Computed values

According to PBEsol, the band of the bend of OH bonded to two Zn (the lower in wavenumber of 2 such; one mode per cell) at the reacting site after the step O-HfCl3* + H2O → O-HfCl2(OH)* + HCl (earlier: HfCl4 binds at O-H and loses Cl as HCl) on InGaZnO4 (amorphous, surface OH: 6.9 nm⁻²) (cell area 1.2 nm²) (remark: such values missed their lab check in r2SCAN+rVV10; one small patch, and a learned potential made the glass; other bonds also changed, which the equation doesn't show; the product may have lower forms; less sure, as it couples to atoms that were held) has an ω_harm of 803 cm⁻¹.
At the r²SCAN+rVV10 level, the band of the antisymmetric N-C stretch of CH3 bonded to N (mixed with the rock of CH3 bonded to N; one mode per cell) at the reacting site after the step SiMe3* → SiMe2* + Me* (earlier: SiMe3(NMe2) dissociates at its bond to NMe2) on bare Ru(0001) (1.0 nm² cell) (remark: such values missed their lab check in r2SCAN+rVV10; the product may have lower forms) shows an ω_harm of 1138 cm⁻¹.
According to PBEsol, the band of the N-H stretch of hydrogen-bonded NH bonded to three Ti (2 modes per cell) at the reacting site after the step N-H* + MoO2Cl2 → N-MoO2Cl* + HCl on NH-terminated TiN(111), with NH occupying all the next-layer N sites (cell area 0.9 nm²) (remark: such values missed their lab check in r2SCAN+rVV10; an idealized termination; the product may have lower forms) has an intensity-weighted mean harmonic frequency of 3344 cm⁻¹.
According to r2SCAN, the C–vacancy complex (C_O–Vac_O) in ordered Hf0.5Zr0.5O2 (Pc) (polar orthorhombic phase, Hf and Zr in alternate (001) planes, charge +2, at a 3-fold site of O, C1 symmetry, local vibrational mode: the only one, an asymmetric Zr-C-Hf stretch) (remark: its lab check passed, but had no case like this; may lie within the host's longitudinal optical band) has a harmonic vibrational wavenumber of 831 cm⁻¹, a harmonic wavenumber ν̃ with the defect's carbon-12 atom replaced by carbon-13 of 805 cm⁻¹ and a ¹⁸O-labelled mode wavenumber in the harmonic approximation (label replacing one ¹⁶O at 1.57 Å from the C of the defect) of 829 cm⁻¹.